Calculated properties

According to rev-vdW-DF2, the reaction SiCl₄* → SiCl₃* + Cl* on Si-terminated tetragonal MoSi₂(112) precovered with 1.8 C₆H₆ per nm² (1.65 nm² cell) has a Si-Cl distance in the transition state (breaking bond) of 2.10 Å, a magnitude of the transition state's imaginary frequency (rigid slab) of 98 cm-1, a net Bader charge on the adsorbate in the transition state of -0.35 e and a zero-point correction to the forward barrier of -0.03 eV.
At the rev-vdW-DF2 level, the splitting of surface-bound SiH₃Cl into adsorbed SiH₃ and one chlorine adatom on the silicon-terminated (112) face of tetragonal WSi₂ precovered with 6.4 bromine atoms per square nanometer (1.24 nm² cell) (remark: the layer has a lower arrangement that the search missed; the surface itself rearranges; the layer rearranges into a higher form than its reference, and a lower one may exist) shows a Si-Cl distance in the transition state (breaking bond) of 2.65 Å, a magnitude of the transition state's imaginary frequency (rigid slab) of 58 cm-1, a net Bader charge on the adsorbate in the transition state of -0.44 e and a zero-point correction to the forward barrier of -0.04 eV.
At the rev-vdW-DF2 level, SiHCl₃* → SiHCl₂* + Cl* on Si-terminated IrSi(011) (b < a < c) with 7.6 Si nm⁻² preadsorbed (1.57 nm² cell) (remark: the saddle is mainly another motion than the bond's breaking) shows a Si-Cl distance in the transition state (breaking bond) of 2.11 Å, a magnitude of the transition state's imaginary frequency (rigid slab) of 83 cm-1, a net Bader charge on the adsorbate in the transition state of -0.26 e and a zero-point correction to the forward barrier of -0.01 eV.
At the rev-vdW-DF2 level, the reaction Si₂Cl₆* → SiCl₂SiCl₃* + Cl* on Si-terminated TaSi₂(101̄2) precovered with 6.5 CH₃O per nm² (1.53 nm² cell) (remark: the surface itself rearranges; the barrier may be too low, as DFT didn't follow the whole path) shows a Si-Cl distance in the transition state (breaking bond) of 2.47 Å, a magnitude of the transition state's imaginary frequency (rigid slab) of 117 cm-1, a net Bader charge on the adsorbate in the transition state of -0.66 e and a zero-point correction to the forward barrier of -0.05 eV.